Experiment gives Ni3Nb (δ) a formation enthalpy of -130 kJ/mol, or -0.33 eV/atom. When D022 Ni3Nb is calculated with PET-OMat-S (machine-learned potential), the formation energy is -0.3 eV/atom. When S substituting for C in TiTaCN (R3m) (1 in 7) is calculated with DFT-r2SCAN, the lattice constant a is 3.122 Å, the lattice constant c is 15.30 Å, the mean distance from the doped site to its 6 nearest neighbours is 2.421 Å and the change in volume per atom is 3.498 %.